Computed values

Task: estimate the r2SCAN+rVV10 result for a film of cubic Nb3Sn(110) on rhombohedral InF3(10-14) (remark: this method failed a lab check: work of separation).
Answer: work of separation (WoS) 2.88 J/m²